Simulation summary

r²SCAN run on Sc2SiSe (space group Cmcm) finished: D(E) averaged from about 0.2 eV below to about 0.2 eV above E_F = 0.448 states/eV per atom
r²SCAN run on V₅Nb (space group P3̄m1, no. 164) finished: D(E) averaged from about 0.2 eV below to about 0.2 eV above E_F = 1.534 states/eV per atom
r²SCAN run on Ga₅NiSc₆(010) surface (space group Cmmm, no. 65), 13.9 Å film finished: D(E) averaged from about 0.2 eV below to about 0.2 eV above E_F = 0.557 states/eV per atom
OFR2 run on WCr (space group Imma) finished: D(E) averaged from about 0.2 eV below to about 0.2 eV above E_F = 0.585 states/eV per atom, average band velocity magnitude at E_F = 5.341 10⁵ m/s
HSE06 run on Al₃AgCo₂ (space group P4/mmm, no. 123) finished: D(E) averaged from about 0.2 eV below to about 0.2 eV above E_F = 0.320 states/eV per atom
HSE06 run on ScY₂Te₂(100) surface (space group P4/mbm, no. 127), 12.0 Å film finished: D(E) averaged from about 0.2 eV below to about 0.2 eV above E_F = 0.749 states/eV per atom
r²SCAN run on Pd2Ni6N (space group Fm-3m), (111) surface, 8.4 Å film finished: D(E) averaged from about 0.2 eV below to about 0.2 eV above E_F = 1.293 states/eV per atom
MS-PBEl run on CuAl (space group P2₁/m, no. 11) finished: D(E) averaged from about 0.2 eV below to about 0.2 eV above E_F = 0.251 states/eV per atom, average band velocity magnitude at E_F = 10.08 10⁵ m/s
HISS run on Sc₄CNO₂(100) surface (space group I4/mmm, no. 139), 4.5 Å film (remark: doubtful) finished: D(E) averaged from about 0.2 eV below to about 0.2 eV above E_F = 0.374 states/eV per atom
LDA run on PtHfSi₂(010) surface (space group Pmn2₁, no. 31), 11.4 Å film (remark: doubtful) finished: D(E) averaged from about 0.2 eV below to about 0.2 eV above E_F = 0.341 states/eV per atom
HSE06 run on Zr2AgAl2 (space group P4/mbm), (100) surface, 16.6 Å film finished: D(E) averaged from about 0.2 eV below to about 0.2 eV above E_F = 0.362 states/eV per atom
LDA run on Al₂Pt₂MgCa (space group P3̄m1, no. 164) finished: D(E) averaged from about 0.2 eV below to about 0.2 eV above E_F = 0.402 states/eV per atom